At the PBEsol level, ZrMnGe in I4/mmm shows a magnetic moment per atom of 0.56 μ_B/atom. At the optPBE-vdW level, Co2Pd3Pt4 intermetallic in C2/m shows a magnetic moment per atom of 0.67 μ_B/atom. At the BEEF-vdW level, Co5PtCu intermetallic in I4mm shows a magnetic moment per atom of 1.22 μ_B/atom. At the LDA level, CuMn2InS4 (copper manganese indium sulfide) in I-42m shows a magnetic moment per atom of 0.00 μ_B/atom. According to r²SCAN, VMn2Si (vanadium manganese silicide) in P4/mmm (+3% (001) biaxial strain, out-of-plane dimension fixed) (remark: doubtful) has a magnetic moment per atom of 0.88 μ_B/atom. At the LDA level, Sr2UCu2S5 (strontium uranium copper sulfide) in C2/m shows a magnetic moment per atom of 0.20 μ_B/atom. According to PBEsol, Co7Sn intermetallic in Fm-3m has a magnetic moment per atom of 1.22 μ_B/atom. According to LDA, Ti2CoMg intermetallic in F-43m has a magnetic moment per atom of 0.00 μ_B/atom. At the PBEsol level, FeCo2Rh intermetallic in I-4m2 shows a magnetic moment per atom of 1.48 μ_B/atom. At the r²SCAN level, Fe3In intermetallic in Fm-3m shows a magnetic moment per atom of 2.02 μ_B/atom. At the HSE06 level, Cu2Sb-type manganese aluminum germanide in P4/nmm shows a magnetic moment per atom of 1.04 μ_B/atom. In the lab, it shows a saturation moment per atom of 0.567 μB (Cu2Sb type, spontaneous moment). At the PBEsol level, Ta4CrFe3 intermetallic in I4/mmm (I4/mmm chemical order, 42% hetero-pairs) shows a magnetic moment per atom of 0.21 μ_B/atom.